DFT results

Calculations on C18H12IN3O3 [P-1] with vdW-DF2 yield a V/N of 11 Å^3/atom.

Calculations on TlAs2 [P6/mmm] with r²SCAN yield a formation energy from the elements of 0.3 eV atom⁻¹.

Calculations on Cd6SSeTe4 [Cm] with vdW-DF2 yield a computed Eg (direct) of 0.406 eV.

Calculations on CaInBr6 [Fm-3m] with HSEsol yield a density of states N(E) averaged over approximately EF ± 0.2 eV of 0.978 states/eV per atom.

With GLLB-SC, we obtain for SnSi5 [R32] a hole eff. mass (directional harmonic avg.) of 0.254 m_e.

With PBEsol, we obtain for Mg3CuTi4N8 [P1] (remark: doubtful: it relaxed to a cell whose proportions differ from the given one's by over 8%) a V/N of 11 Å^3/atom.

With r²SCAN, we obtain for In6GaP7 [R3] an electron effective mass of 0.08 m_e.

Calculations on CrRh3 [Pm-3m] with WC yield a total magnetic moment per atom of 0.3 μB per atom.

Calculations on Co5B2 [Cmmm] with PBEsol+DMFT yield a computed energy gap of 0.0 eV.

With BEEF-vdW, we obtain for Cs2SnBr4I2 [I4/mmm] (remark: without LO-TO splitting) an ω_max(Γ) of 179 cm^-1.

Calculations on NbCuAl [Imma] with HSE06 yield a density of states N(E) averaged over approximately EF ± 0.2 eV of 0.394 states/eV per atom.

Calculations on SnGeTe4 [P-42c] with MACE-MPA-0 (machine-learned potential) (remark: without LO-TO splitting) yield an ω_max(Γ) of 210 cm^-1.

With SevenNet-l3i5 (machine-learned potential), we obtain for LaGa2Sb [P4/mmm] a formation energy from the elements of -0.6 eV atom⁻¹.

With rev-vdW-DF2, we obtain for ScBN2 [P3m1] (on the lattice of AlBN2) a density of states N(E) averaged over approximately EF ± 0.4 eV of 0.755 states/eV per atom.

With HSE03, we obtain for AuGaSnSe4 [I-4] a computed Eg (direct) of 1.180 eV.

With LDA, we obtain for YGeTaO6 [P312] (-3% biaxial strain in the (0001) plane, other dimensions held) an electron effective mass of 0.70 m_e.

With optPBE-vdW, we obtain for IrCo5Ag2 [Amm2] a density of states N(E) averaged over approximately EF ± 0.2 eV of 1.178 states/eV per atom, an electron spin polarization in an energy window around EF of -66.85 % and a max. atomic spin moment ms of 1.791 Bohr magnetons.

Calculations on SnGe6Se3S2Te2 [Imm2] (at 4 GPa) with SOGGA11 yield a computed energy gap of 0.0 eV.

With LDA, we obtain for PbSiGe2 [Pmm2] (+0.75% biaxial strain in the (001) plane) a density of states N(E) averaged over approximately EF ± 0.2 eV of 0.129 states/eV per atom.

With MVS, we obtain for NaCd2InS4 [Amm2] a computed energy gap of 1.1 eV.

Calculations on TiNb5Ir2 [P-4m2] with HSE06 yield a density of states N(E) averaged over approximately EF ± 0.2 eV of 0.388 states/eV per atom.

With AM05, we obtain for Sc3ZrPd2 [P4/mmm] (remark: doubtful: it includes the strain energy of another functional's geometry) a formation energy from the elements of -0.6 eV atom⁻¹.

Calculations on TiIn [P4/mmm] with r²SCAN+SOC yield a computed energy gap of 0.0 eV.

With HSE06, we obtain for Sc2AsSb [P4/mmm] (P2/m order with 67% unlike pairs) (remark: doubtful: it includes the strain energy of another functional's geometry) a relative energy E_rel (reference: R-3m ordering) of 48.63 meV/atom.

Calculations on Cs3Cu2Cl3IBr [I-4m2] with B1WC yield a computed Eg (direct) of 2.848 eV.

With WC, we obtain for CoPt2Cu [P4/mmm] a density of states N(E) averaged over approximately EF ± 0.2 eV of 0.741 states/eV per atom, a mean magnitude of the group velocity on the Fermi surface of 4.269 10⁵ m/s, an electron spin polarization in an energy window around EF of -41.92 %, a max. atomic spin moment ms of 1.938 Bohr magnetons and an atomic orbital magnetic moment (most magnetic element) of 0.070 Bohr magnetons.

Calculations on Be3Zn3Se5Te [P3m1] with TASK yield a hole eff. mass (directional harmonic avg.) of 0.344 m_e.

With LDA, we obtain for AlB2-type TaB2 [P6/mmm] (+2.4% uniaxial strain along [11-20]) a density of states N(E) averaged over approximately EF ± 0.2 eV of 0.333 states/eV per atom and a mean magnitude of the group velocity on the Fermi surface of 8.625 10⁵ m/s.

Calculations on TiNb3W3Al [R3] (+1.5% uniaxial strain along [11-20]) with r²SCAN yield a computed energy gap of 0.0 eV.

Calculations on Ga7AlSe5S3 [P3m1] with HSE06+D3 yield an a-axis lattice constant of 3.693 Å, a lattice parameter c of 32.54 Å, a ρ of 4.347 g/cc, a ⟨dNN⟩ of 2.408 Å, a shortest Al–neighbor distance in the first coordination shell of 2.425 Å and a longest Al–neighbour distance in the first coordination sphere of 2.504 Å.

With PBEsol, we obtain for TaRuCoPt [Pmmm] a formation energy from the elements of -0.4 eV atom⁻¹.

Calculations on Pd4NiCuSn2 [Pmmm] (+4.5% shear strain between [010] and [001]) with HISS yield a computed energy gap of 0.0 eV.